First-principles data

Q: What does r2SCAN on r2SCAN+rVV10 geometries give for a freestanding (100)-oriented antipolar Pbca ZrO2 thin film with a thickness of 6 cation layers (NH3 adsorbed on both surfaces at 2 per 27 Å² each, indexed to lattice parameters 10.1, 5.3 and 5.1 Å) (remark: not checked against measurements)?
A: The surface energy per unit area (mean of both faces, relative to the crystal and free NH3 at 0 K) is 0.48 J/m2, the E − E_ref (ref.: bulk monoclinic P21/c with isolated NH3 at 0 K) is 174.8 meV per cation, the bulk energy of the parent phase with respect to monoclinic P21/c bulk is 39.8 meV per cation and the average adsorption energy E_ads per NH3 molecule, referenced to the clean slab (negative if favourable) is -1.164 eV.

Task: estimate the one-shot HSE06 on r2SCAN+rVV10 orbitals and geometries result for an isolated HfO2(110) slab of 5 cation layers cleaved from the bulk polar orthorhombic Pmn21 phase (+1.5% biaxially strained bare slab, indexed to a 3.4 × 5.1 × 3.8 Å cell) (remark: not checked against measurements).
Answer: surface energy per unit area (mean of both faces, relative to the equally strained crystal) 1.35 J/m2, energy above the unstrained bulk P21/c phase 558.1 meV per cation and excess energy of the equally strained parent bulk over the zero-strain bulk monoclinic polymorph (P21/c) 152.9 meV per cation

Q: What does r2SCAN+rVV10 give for a free-standing (101) film of 5 cation layers cut from tetragonal (P42/nmc) Hf0.5Zr0.5O2 (indexed on a 3.6 × 3.6 × 5.2 Å cell, Hf and Zr in alternate planes, bare) (remark: not checked against measurements)?
A: The surface energy per unit area (mean of both faces) is 1.51 J/m2, the energy above the bulk monoclinic (P21/c) polymorph is 519.0 meV per cation, the bulk energy of the parent phase with respect to monoclinic P21/c bulk is 94.9 meV per cation and the absolute value of the vacuum-level discontinuity across the film is 0.02 eV.